DFT results

Q: What does BEEF-vdW give for Al5NbRh4 [P4/mmm]?
A: The N(E) within ~0.2 eV of EF is 0.331 states/eV per atom.

Q: What does r2SCAN give for BCr [Cmcm]?
A: The N(E) within ~0.2 eV of EF is 0.604 states/eV per atom and the average vF is 3.608 10⁵ m/s.

Q: What does LDA give for CuTlO2 [R-3m]?
A: The N(E) within ~0.2 eV of EF is 0.604 states/eV per atom and the average vF is 1.536 10⁵ m/s.

Task: estimate the r2SCAN result for Ni6WZn [P4/mmm].
Answer: N(E) within ~0.2 eV of EF 0.248 states/eV per atom

Task: estimate the LDA result for HfSc2Se4 [Cmmm].
Answer: N(E) within ~0.2 eV of EF 0.467 states/eV per atom

Q: What does PBEsol give for Au4SbPBi2 [I-4]?
A: The N(E) within ~0.2 eV of EF is 0.455 states/eV per atom.

Q: What does r2SCAN give for Cu2NbRu [P4/mmm] (cell parameters taken from NbRuIr2)?
A: The N(E) within ~0.2 eV of EF is 0.669 states/eV per atom, the average vF is 3.569 10⁵ m/s, the Drude plasma energy ħω_p averaged over directions is 4.443 eV, the bare in-plane plasma frequency ωp,ab is 4.966 eV, the intraband plasma energy for polarisation parallel to the c axis is 3.147 eV and the (ρλ)_avg over directions is 11.13 10⁻¹⁶ Ω m².

Q: What does HSE06 give for L21 Co2SiTi?
A: The N(E) within ~0.2 eV of EF is 0.127 states/eV per atom, the spin polarisation in the vicinity of the Fermi level is 100 % and the maximum local spin moment is 1.389 μB.